Computed values

Ca₅Ag₄Zn (P4/mmm), (1 1 0) surface, 10.3 Å slab / DFT-r2SCAN / surface energy σ: 0.7 J/m²
NiSn₆Bi (C2/m), (1 1 0) surface, 10.3 Å slab / DFT (LDA) (remark: doubtful: it includes the strain energy of another functional's geometry) / surface energy σ: 0.6 J/m²
Rh₅Al (Cmmm), (0 1 0) surface, 11.4 Å slab / DFT (LDA) (remark: doubtful: it includes the strain energy of another functional's geometry) / surface energy σ: 2.9 J/m²
LiLuTe₂ (P3̄m1), (112̄0) surface, 4.2 Å slab / DFT-r2SCAN / surface energy σ: 0.4 J/m²
LuCuIn (P6̄2m), (101̄0) surface, 18.9 Å slab / MACE-MPA-0 (machine-learned potential) / surface energy σ: 1.1 J/m²
La₃Al₃Si (Imm2), (0 1 0) surface, 4.4 Å slab / DFT-r2SCAN / surface energy σ: 1.1 J/m²
Fe₃Pt₂Ni (C2/m), (1 0 0) surface, 6.4 Å slab / DFT-r2SCAN / surface energy σ: 1.5 J/m²
LaY₄Al₅ (P4/mmm), (1 0 1) surface, 10.6 Å slab / PET-OMat-S (machine-learned potential) / surface energy σ: 1.1 J/m²
VMo (Pmmn), (0 1 0) surface, 13.0 Å slab / PET-OMat-S (machine-learned potential) / surface energy σ: 2.7 J/m²
LaPtSbO₆ (P312), (112̄0) surface, 10.5 Å slab / MACE-MPA-0+D3(BJ) (machine-learned potential) / surface energy σ: 1.6 J/m²
Nb₂VMo (Fm3̄m), (1 1 0) surface, 8.9 Å slab / DFT-HSE06 (remark: doubtful: it includes the strain energy of another functional's geometry) / surface energy σ: 2.5 J/m²
Ca2NiCu (R3m), (11-20) surface, 4.0 Å film / WC / surface energy σ: 1.1 J/m²